When a neutral Pb atom on Si's site in clean Si(001)-2×1 terminated by a monolayer of P (2.36 nm² surface cell) is calculated with r2SCAN+rVV10 (remark: includes a rearrangement of the surface), the ⟨d(Pb–host)⟩, layer 3, under a dimer row is 2.54 Å.
When a neutral Pb atom on Si's site in hydrogen-passivated silicon (001) 2×1 surface at +3.0% strain parallel to the surface (2.51 nm² surface cell) is calculated with r2SCAN+rVV10, the average Pb–host bond length in the topmost atomic layer is 2.67 Å, the average bond distance ⟨r⟩ to the surrounding host atoms for Pb in the second atomic plane is 2.65 Å, the average length of the Pb–host bonds in the third atomic layer, in the trough between dimer rows is 2.65 Å, the ⟨d(Pb–host)⟩, layer 3, under a dimer row is 2.61 Å, the mean bond length of Pb to its host neighbors in the fourth layer, inter-row site is 2.63 Å and the mean Pb–host bond length in the fourth atomic layer (under a dimer row) is 2.58 Å.